We ran r2SCAN on NbKCsF6 (No. 163) and found that its volume magnetization μ_0M is 0.058 T.
We ran r2SCAN on FeWV2 (No. 123) and found that its volume magnetization μ_0M is 0.14 T and its spin polarisation at the Fermi level is 30 %.
When Pu3CrTl2O12 (No. 12) is calculated with r²SCAN+U, the volume magnetization μ_0M is 0.33 T.
When Pt2La (No. 191) is calculated with r2SCAN, the volume magnetization μ_0M is 0.051 T and the spin polarisation at the Fermi level is -18 %.
When CoY6Se5 (No. 12) is calculated with r2SCAN, the volume magnetization μ_0M is 0.040 T and the spin polarisation at the Fermi level is -100 %.
We ran r²SCAN+rVV10 on C20H22Cl2CuN2O2 (No. 2) and found that its volume magnetization μ_0M is 0.026 T.
When AlV3B4 (No. 47) is calculated with r2SCAN, the volume magnetization μ_0M is 0.18 T and the spin polarisation at the Fermi level is -40 %.
We ran r2SCAN on MgScY2 (No. 99) and found that its volume magnetization μ_0M is 0.007 T and its spin polarisation at the Fermi level is -7 %.